1. Sc₂Zn₃Ge (R-3m): HSE06 formation energy -0.42 eV per atom
2. Pd₄Ag₃Au (R-3m): SevenNet-l3i5 (machine-learned potential) formation energy -0.07 eV per atom